First-principles data

We ran LDA on C<sub>2</sub>NbSi (space group P3m1, no. 156) (P3m1 order with 12% unlike pairs) (remark: doubtful: it includes the strain energy of another functional's geometry) and found that its E<sub>form</sub> is 0.0 eV atom⁻¹.
When Ga<sub>6</sub>N<sub>8</sub>SiZn (space group P-42m, no. 111) is calculated with PBEsol, the lattice constant a is 4.468 Å, the c-axis length is 8.911 Å, the ρ is 5.825 g/cm³, the mean nearest-neighbour (NN) spacing is 1.870 Å, the min. Si–1NN distance is 1.773 Å and the longest Si bond length in the first coordination shell is 1.773 Å.